Computed values

1. Sb2OSSe [C2/m], nanosheet, 1-layer slab: r²SCAN+D3(BJ) theoretical lowest direct bandgap 2.132 eV